r²SCAN run on cubic indium phosphide (F-43m), Hf interstitial migration, path: the lowest for long-range travel, charge +2 (remark: this method missed its lab check) finished: activation volume for migration (positive when the barrier increases with pressure) = -4.2 Å³, lowest slope of migration energy vs. tensile biaxial strain in the (001) plane among hop orientations = 14 meV/%, maximum ∂E_m/∂ε_biax over orientations, (001) plane, tensile strain positive = 21 meV/%, lower limit over orientations of the slope of hopping barrier versus tensile strain, uniaxial loading along [110] = -17 meV/%, highest change in migration barrier per unit tensile strain over all orientations, uniaxial stress along [110] = 30 meV/%
r²SCAN run on zinc-blende ZnS (F-43m), B interstitial migration, path: the lowest for long-range travel, charge +3 (remark: a rival form or path lies close; not checked against measurements) finished: activation volume for migration (positive when the barrier increases with pressure) = -7.6 Å³, lowest slope of migration energy vs. tensile biaxial strain in the (001) plane among hop orientations = 26 meV/%, maximum ∂E_m/∂ε_biax over orientations, (001) plane, tensile strain positive = 32 meV/%, lower limit over orientations of the slope of hopping barrier versus tensile strain, uniaxial loading along [110] = -20 meV/%, highest change in migration barrier per unit tensile strain over all orientations, uniaxial stress along [110] = 46 meV/%
PBEsol run on monoclinic ZrO2 (P21/c), Fe migration by the interstitial mechanism, path: the lowest for long-range travel along one line, charge +3 (remark: a change of spin could lower the barrier; a rival form or path lies close; not checked against measurements) finished: activation volume for migration (positive when the barrier increases with pressure) = 7.2 Å³
HSE06 run on zinc-blende gallium arsenide (F-43m), Cr interstitial migration, path: the lowest for long-range travel, charge +1 (remark: the same calculation in r2SCAN missed its lab check) finished: activation volume for migration (positive when the barrier increases with pressure) = 5.1 Å³, strain derivative of the migration barrier for biaxial strain in the (001) plane (tensile positive) = -27 meV/%, lower limit over orientations of the slope of hopping barrier versus tensile strain, uniaxial loading along [110] = -25 meV/%, highest change in migration barrier per unit tensile strain over all orientations, uniaxial stress along [110] = -1 meV/%
PBEsol run on niobium (Nb) (Im-3m), Nb-vacancy-assisted migration of Nb-site Cr, path: the lowest for long-range travel (remark: an unconfirmed saddle; this method missed its lab check) finished: activation volume for migration (positive when the barrier increases with pressure) = 2.9 Å³
r²SCAN run on cubic Y2O3 (Ia-3), Sc migration by the vacancy mechanism, path: the lowest for long-range travel, on Y's site, paired with a vacancy of Y, charge -3 (remark: a rival form or path lies close; not checked against measurements) finished: activation volume for migration (positive when the barrier increases with pressure) = 10.3 Å³, lowest slope of migration energy vs. tensile biaxial strain in the (001) plane among hop orientations = -193 meV/%, maximum ∂E_m/∂ε_biax over orientations, (001) plane, tensile strain positive = 17 meV/%, lower limit over orientations of the slope of hopping barrier versus tensile strain, uniaxial loading along [110] = -104 meV/%, highest change in migration barrier per unit tensile strain over all orientations, uniaxial stress along [110] = 50 meV/%
r²SCAN run on tungsten (W) (Im-3m), W-vacancy-assisted migration of W-site vanadium, path: the lowest for long-range travel (remark: a rival form or path lies close; the same calculation in PBEsol missed its lab check) finished: activation volume for migration (positive when the barrier increases with pressure) = 0.7 Å³, lowest slope of migration energy vs. tensile biaxial strain in the (110) plane among hop orientations = -79 meV/%, maximum ∂E_m/∂ε_biax over orientations, (110) plane, tensile strain positive = 48 meV/%, lower limit over orientations of the slope of hopping barrier versus tensile strain, uniaxial loading along [100] = -8 meV/%, highest change in migration barrier per unit tensile strain over all orientations, uniaxial stress along [100] = -3 meV/%
r²SCAN run on rutile tin dioxide (P4_2/mnm), Sn-vacancy-assisted migration of Sn-site Ge, path: the lowest for long-range travel, charge -4 (remark: depends on the cell's size; a rival form or path lies close; not checked against measurements) finished: activation volume for migration (positive when the barrier increases with pressure) = 11.0 Å³, strain derivative of the migration barrier for biaxial strain in the (001) plane (tensile positive) = -234 meV/%, lower limit over orientations of the slope of hopping barrier versus tensile strain, uniaxial loading along [100] = -58 meV/%, highest change in migration barrier per unit tensile strain over all orientations, uniaxial stress along [100] = -36 meV/%
RPBE run on hcp cobalt, Co-vacancy-assisted migration of Co-site Re, path: the lowest for long-range travel (remark: a rival form or path lies close; this method missed its lab check) finished: activation volume for migration (positive when the barrier increases with pressure) = 2.3 Å³, strain derivative of the migration barrier for biaxial strain in the (001) plane (tensile positive) = -31 meV/%, lower limit over orientations of the slope of hopping barrier versus tensile strain, uniaxial loading along [100] = -37 meV/%, highest change in migration barrier per unit tensile strain over all orientations, uniaxial stress along [100] = 47 meV/%
HSE06 run on wurtzite zinc oxide (P6_3mc), Zn-vacancy-assisted migration of Zn-site Cd, path: the lowest for long-range travel, charge -2 (remark: a rival form or path lies close; not checked against measurements) finished: activation volume for migration (positive when the barrier increases with pressure) = 0.6 Å³, strain derivative of the migration barrier for biaxial strain in the (001) plane (tensile positive) = -5 meV/%, lower limit over orientations of the slope of hopping barrier versus tensile strain, uniaxial loading along [100] = -11 meV/%, highest change in migration barrier per unit tensile strain over all orientations, uniaxial stress along [100] = 4 meV/%
r²SCAN run on cuprite cuprous oxide, Ar interstitial migration, path: the lowest for long-range travel, charge 0 (remark: an unconfirmed saddle; depends on the cell's size; not checked against measurements) finished: activation volume for migration (positive when the barrier increases with pressure) = -14.6 Å³, lowest slope of migration energy vs. tensile biaxial strain in the (001) plane among hop orientations = -45 meV/%, maximum ∂E_m/∂ε_biax over orientations, (001) plane, tensile strain positive = 75 meV/%, lower limit over orientations of the slope of hopping barrier versus tensile strain, uniaxial loading along [110] = -67 meV/%, highest change in migration barrier per unit tensile strain over all orientations, uniaxial stress along [110] = 48 meV/%
PBEsol run on rutile germanium dioxide, Ge-vacancy-assisted migration of Ge-site Nb, path: the lowest for long-range travel along one line, charge -3 (remark: a rival form or path lies close; not checked against measurements) finished: activation volume for migration (positive when the barrier increases with pressure) = 7.5 Å³, strain derivative of the migration barrier for biaxial strain in the (001) plane (tensile positive) = -152 meV/%, lower limit over orientations of the slope of hopping barrier versus tensile strain, uniaxial loading along [100] = -52 meV/%, highest change in migration barrier per unit tensile strain over all orientations, uniaxial stress along [100] = -24 meV/%